Simulation summary

slab model of the monoclinic HfO₂ (001) surface (P21/c, free-standing, 2 cation layers), H₂O coverage of 2 per 26 Å² on each side
functional: LDA on r²SCAN+rVV10 geometries
remark: the same calculation in r2SCAN+rVV10 missed its lab check
γ_surf (mean of both faces, relative to the crystal and free H2O at 0 K): -0.41 J m⁻²
[E(slab + n H₂O) − E(bare slab) − n E(H₂O)]/n: -2.119 eV

a free-standing (110) film of 6 cation layers cut from tetragonal (P42/nmc) ZrO2, indexed on a 3.6 × 3.6 × 5.2 Å cell, with 2 H2O taken up on each face per 26 Å² cell
functional: PBEsol on r²SCAN+rVV10 geometries
remark: the same calculation in r2SCAN+rVV10 missed its lab check
γ_surf (mean of both faces, relative to the crystal and free H2O at 0 K): -0.29 J m⁻²
[E(slab + n H₂O) − E(bare slab) − n E(H₂O)]/n: -1.748 eV

a free-standing (110) film of 8 cation layers cut from polar orthorhombic (Pca21) Hf0.5Zr0.5O2, polar axis c, Hf and Zr in alternate planes, in-plane lattice relaxed, with areas as cut, bare
functional: one-shot HSE06 on r²SCAN+rVV10 orbitals and geometries
remark: not checked against measurements
γ_surf (mean of both faces): 1.57 J m⁻²
ΔE vs. bulk monoclinic (P21/c): 518.5 meV per cation
total energy of the corresponding bulk phase relative to the bulk m-phase (P21/c): 66.7 meV per cation

a free-standing (100) film of 8 cation layers cut from anatase (I41/amd) TiO2, at +2% biaxial strain, bare
functional: one-shot HSE06 on r²SCAN+rVV10 orbitals and geometries
remark: not checked against measurements
γ_surf (mean of both faces, relative to the equally strained crystal): 0.73 J m⁻²

freestanding corundum-type Al₂O₃ (α phase, R3̄c) nanosheet with (011̄2) faces and a thickness of 8 cation layers, indexed with a = 4.8 Å, b = 4.8 Å, c = 13.0 Å, coverage of 1 HF per 24 Å² on each surface
functional: LDA on r²SCAN+rVV10 geometries
remark: not checked against measurements
γ_surf (mean of both faces, relative to the crystal and free HF at 0 K): 0.46 J m⁻²
energy relative to bulk corundum (α phase, R3̄c) and isolated HF at 0 K: 87.6 meV per cation
[E(slab + n HF) − E(bare slab) − n E(HF)]/n: -2.385 eV